DFT results

LAK on r²SCAN geometries run on amorphous In-Ga oxide (In:Ga = 3:1), In atom (bonded to 5 O and 1 H; to 6 O without the defect; 2.07 Å from the defect) at an O vacancy holding one H (charge +1; as H on metal; the missing O was bonded to 4 In; nearest metals In at 2.0 Å, In at 2.2 Å, In at 2.4 Å, In at 2.6 Å and In at 3.3 Å) (remark: such values missed their lab check, which had only other elements; a learned potential made the glass) finished: C_Q(¹¹⁵In) = 175 MHz
LAK on r²SCAN geometries run on amorphous In-Ga oxide (In:Ga = 1:1), In atom (bonded to 5 O; 2.76 Å from the defect) at interstitial H (charge -1; as a hydroxyl; nearest metals In at 2.5 Å, In at 2.5 Å, In at 2.6 Å, In at 2.8 Å and Ga at 3.0 Å) (remark: such values missed their lab check, which had only other elements; a learned potential made the glass; metals trap two of the electrons, and in HSE06 such forms are almost never as stable as charge +1; includes a lasting rearrangement of the glass; the sign means little, as η is near 1) finished: C_Q(¹¹⁵In) = -153 MHz